Computed values

Calculations on PmS2 in P21/c, monoclinic with r2SCAN meta-GGA yield a shear modulus μ of 45 GPa and an E-modulus of 113 GPa.
With r2SCAN+rVV10, we obtain for ordered In0.75Al0.25N in Cm, monoclinic a shear modulus μ of 67 GPa and an E-modulus of 176 GPa.